1. hexagonal Ru (elemental ruthenium) in P63/mmc, hexagonal, Ti_Ru + H_i defect complex, 96-atom host supercell: PBEsol on rescaled r²SCAN geometries (remark: not checked against measurements) binding energy (most stable structure identified, positive for attraction and negative for repulsion) 0.167 eV
2. cubic Mo (molybdenum) in Im-3m, cubic, Si_Mo + N_i defect complex, 108-site supercell, pair separation 3.53 Å, 2 common host neighbors, N coordinated by 6 Mo: RPBE on rescaled r²SCAN geometries (remark: not checked against measurements; the interaction reaches far, so further shells and periodic images may matter) binding energy (positive for attraction) 0.098 eV
3. cubic Cu (copper) in Fm-3m, cubic, Co_Cu–Cl_Cu defect pair, 108-site supercell, pair separation 3.60 Å, lattice-site separation 3.57 Å, 4 common host neighbors: PBEsol on rescaled r²SCAN geometries (remark: the same calculation in r2SCAN missed its lab check on indium's pairs in Cu and Ag) binding energy (positive for attraction) -0.046 eV